Calculated properties

According to r²SCAN+rVV10 on r²SCAN geometries, cleavage fracture along a (111) sheet of F_i defects in Si (#227) (1.95 F per nm² or 1 per 4 primitive cells of the plane, neutral cell, cut between atomic planes 2.36 Å apart) (remark: not checked against measurements) has a change in the work of rigid separation from the pure host value, per fluorine atom of -2.45 eV, a σ_max of the rigid traction–separation curve (estimated at the r²SCAN peak position) of 17.9 GPa and an estimated change in peak cohesive stress (σ_max − σ_max,pure)/σ_max,pure at the r2SCAN peak-traction opening of -21.3 %.